Computed values

| compound | case | theory | remark | reaction threshold energy from thermochemistry at 0 K [eV] |
|---|---|---|---|---|
| gas-phase ion-pair formation e⁻ + WO2(NEtMe)2 → WO(NEtMe)2⁺ + O⁻ + e⁻ | - | r2SCAN-D4//ωB97X-D3(BJ) | not checked against measurements | 11.96 |
| the gas-phase dissociative electron attachment e⁻ + CF2=CH → CF2 + CH⁻ | parent molecule: 2,2-difluorovinyl radical | CCSD(T)//ωB97X-D3(BJ) | not checked against measurements | 3.59 |
| the gas-phase dissociative ionization e⁻ + WO2(OiPr)2 → WO2(OiPr)⁺ + OiPr + 2 e⁻ | - | B2GP-PLYP-D3(BJ)//ωB97X-D3(BJ) | not checked against measurements | 13.23 |
| gas-phase dissociative electron attachment e⁻ + YMe2(OH) → YMe(OH)⁻ + CH3 | - | B2GP-PLYP-D3(BJ)//ωB97X-D3(BJ) | not checked against measurements | 1.85 |
| reaction Sn(SH)₄(g) + e⁻ → Sn(SH)₃(g) + SH⁺(g) + 2e⁻ | - | PBE0-D3(BJ)//ωB97X-D3(BJ) | not checked against measurements | 13.18 |
| gas-phase dissociative ionization e⁻ + YH(OEt)2 → Y(OEt)2 + H⁺ + 2 e⁻ | - | r2SCAN-D4//ωB97X-D3(BJ) | not checked against measurements | 16.39 |
| gas-phase ion-pair formation e⁻ + SnCl2(py) → SnCl(py)⁺ + Cl⁻ + e⁻ | py: pyridine | ωB97M-V//ωB97X-D3(BJ) | not checked against measurements | 6.26 |
| O-loss channel forming VCl⁻ in DEA to gaseous VOCl | - | PBE0-D3(BJ)//ωB97X-D3(BJ) | not checked against measurements | 5.26 |
| ion-pair production in the gas phase (e + C₂F₅Cl → C₂F₅⁺ + Cl⁻ + e) | parent molecule: chloropentafluoroethane | PBE0-D3(BJ)//ωB97X-D3(BJ) | not checked against measurements | 9.29 |
| non-resonant production of the Hf⁺/O⁻ ion pair by electron impact on gaseous HfO | - | ωB97M-V//ωB97X-D3(BJ) | not checked against measurements; includes a large, rough spin-orbit shift; spin-contaminated; an atom's spin-orbit lowering may be too small | 13.19 |
| the gas-phase dissociative electron attachment e⁻ + NEtMe2 → CH3N(CH2)CH2CH3 + H⁻ | parent molecule: ethyldimethylamine | B2GP-PLYP-D3(BJ)//ωB97X-D3(BJ) | not checked against measurements | 3.30 |
| gas-phase ion-pair production with cation rearrangement (e⁻ + AlCl₂(OCH₂CF₃) → AlCl(OCH₂CF₃)⁺ + Cl⁻ + e⁻) | - | B2GP-PLYP-D3(BJ)//ωB97X-D3(BJ) | not checked against measurements | 8.12 |
| the gas-phase dissociative electron attachment e⁻ + AlH(AsH3) → Al(AsH3) + H⁻ | - | CCSD(T)//ωB97X-D3(BJ) | not checked against measurements; the neutral has a lower form | 2.31 |
| gas-phase dissociative electron attachment e⁻ + GaMe2(SiMe3) → GaMe(SiMe3) + CH3⁻ | - | B2GP-PLYP-D3(BJ)//ωB97X-D3(BJ) | not checked against measurements | 3.10 |
| CH₂CCN⁺ + H + 2e⁻ channel in electron ionization of gas-phase CH₂=CHCN | parent molecule: acrylonitrile | r2SCAN-D4//ωB97X-D3(BJ) | - | 13.51 |
| Cl-atom loss on electron ionization of gaseous GaCl₂(NSi₂H₆) (products: GaCl(NSi₂H₆)⁺ + Cl + 2 e⁻) | - | B2GP-PLYP-D3(BJ)//ωB97X-D3(BJ) | not checked against measurements | 11.50 |
| gas-phase dissociative electron attachment e⁻ + OsCp → Os + Cp⁻ | - | ωB97M-V//ωB97X-D3(BJ) | not checked against measurements; a structure keeps a stray imaginary mode | 1.27 |
| the gas-phase dissociative electron attachment e⁻ + nBu → CH3CH2CH2CH⁻ + H | parent molecule: butyl radical | B2GP-PLYP-D3(BJ)//ωB97X-D3(BJ) | not checked against measurements | 4.05 |
| OAc⁻ formation via the gas-phase ion-pair process In(OAc) + e → OAc⁻ + In⁺ + e | - | B2GP-PLYP-D3(BJ)//ωB97X-D3(BJ) | not checked against measurements | 6.96 |
| ion-pair production in the gas phase (e + TaH₂F₃ → TaHF₃⁺ + H⁻ + e) | - | B2GP-PLYP-D3(BJ)//ωB97X-D3(BJ) | not checked against measurements | 9.88 |
| gas-phase dissociative ionization e⁻ + InMe(AsH3) → InMe + AsH3⁺ + 2 e⁻ | - | B2GP-PLYP-D3(BJ)//ωB97X-D3(BJ) | not checked against measurements | 9.82 |
| Cl-atom loss on electron ionization of gaseous GeCl₂(CO) (products: GeCl(CO)⁺ + Cl + 2 e⁻) | - | B2GP-PLYP-D3(BJ)//ωB97X-D3(BJ) | not checked against measurements | 10.98 |
| IF₆ + F⁺ + 2e⁻ channel in the electron ionization of gas-phase IF₇ | - | r2SCAN-D4//ωB97X-D3(BJ) | not checked against measurements | 18.94 |
| gas-phase dissociative ionization e⁻ + Si(OMe)2(OiPr) → Si(OMe)2 + OiPr⁺ (rearranged) + 2 e⁻ | - | B2GP-PLYP-D3(BJ)//ωB97X-D3(BJ) | not checked against measurements | 8.54 |